{"formula": "VNi2Ir8", "sg": "C2/m", "xc": "r2SCAN", "first-neighbor distance r(Ir–Ir) [Å]": 2.62, "closest Ni–Ir contact distance [Å]": 2.63, "closest V–Ir contact distance [Å]": 2.65}
{"formula": "Li6HfTi2N6", "sg": "P-3", "xc": "r2SCAN", "electron effective mass in the ab plane [m_0]": 0.73, "c-axis electron effective mass [m_0]": 6.8}
{"formula": "Fr2Rh3Se4", "sg": "Fmmm", "xc": "r2SCAN+rVV10", "effective mass of electrons [m_0]": 4.00}
{"formula": "V11FeB8", "sg": "P2/m", "xc": "r2SCAN", "bulk elastic modulus [GPa]": 265}
{"formula": "Ca2Ir2Sn2B", "sg": "C2/m", "xc": "r2SCAN", "B 2p electron count per atom (filled states)": 2.5, "occupied B 2p band center relative to the Fermi level [eV]": -3.69}
{"formula": "Sm2SnS5", "sg": "Pbam", "xc": "r2SCAN", "c-axis electron effective mass [m_0]": 0.19, "electron effective mass m_e* along the b direction [m_0]": 0.21, "effective mass of electrons along the crystallographic a axis [m_0]": 0.36}
{"formula": "Cs3SrMn2Br9", "sg": "P-3m1", "xc": "r2SCAN+U+rVV10", "antiferromagnetic ordering temperature [K]": 22, "molecular-field ordering temperature [K]": 47, "Curie–Weiss temperature [K]": -55, "bandwidth of spin-wave excitations [meV]": 4.7, "maximum spin wave speed c_max [km s⁻¹]": 2.3, "magnon velocity (minimum) [km s⁻¹]": 1.2}
{"formula": "Fe2Si3", "sg": "Pbcn", "xc": "r2SCAN+SOC", "spin splitting of the valence band [meV]": 0.00, "linear spin-splitting coefficient for holes [eV Å]": 0.00, "conduction-electron spin splitting [meV]": 0.00, "conduction-band spin-splitting coefficient α [eV Å]": 0.00}
{"formula": "Ra3MnTa2O9", "sg": "P-3m1", "xc": "r2SCAN+U", "formation energy relative to the convex hull [meV atom⁻¹]": 0.0, "crystallographic density D_x [g/cc]": 9.39, "formation energy with SOC [eV per atom]": -3.166}
{"formula": "rutile-type OsO2", "xc": "r2SCAN", "imaginary part of the interband dielectric function at 0.5 eV": 52, "imaginary part of the interband dielectric function at 0.75 eV": 32, "imaginary part of the interband dielectric function at 1 eV": 24, "imaginary part of the interband dielectric function at 1.25 eV": 24, "imaginary part of the interband dielectric function at 1.5 eV": 18, "imaginary part of the interband dielectric function at 2 eV": 3.4}
{"formula": "Ag5Al2", "sg": "P-1", "xc": "r2SCAN", "imaginary part of the interband dielectric function at 0.5 eV": 70, "imaginary part of the interband dielectric function at 0.75 eV": 37, "imaginary part of the interband dielectric function at 1 eV": 21, "imaginary part of the interband dielectric function at 1.25 eV": 13, "imaginary part of the interband dielectric function at 1.5 eV": 11, "imaginary part of the interband dielectric function at 2 eV": 13}
{"formula": "K3Na2SnBi3", "sg": "Ibca", "xc": "r2SCAN+rVV10", "volume per atom [Å³ per atom]": 35.8}
{"formula": "Sc2CoNiAl4", "sg": "Amm2", "xc": "r2SCAN", "closest Co–Al contact distance [Å]": 2.42, "closest Ni–Al contact distance [Å]": 2.42, "closest Sc–Co contact distance [Å]": 2.59, "closest Sc–Ni contact distance [Å]": 2.61}
{"formula": "V2MnIr3", "sg": "Cmmm", "xc": "r2SCAN", "abs. cross section per particle volume (small sphere in water, 400–700 nm) [μm²/μm³]": 7.5, "abs. cross section per particle volume (small sphere in water, 700–1350 nm) [μm²/μm³]": 3.2}
{"formula": "CoNiPd2As2", "sg": "Ibam", "xc": "r2SCAN", "resistivity–mean free path product along the worst axis [×10⁻¹⁶ Ω m²]": 32.3}
{"formula": "CeZr2F11", "sg": "Ibam", "xc": "r2SCAN+U", "F 2p electron count per atom (filled states)": 5.5, "occupied F 2p band center relative to the valence band maximum [eV]": -5.65}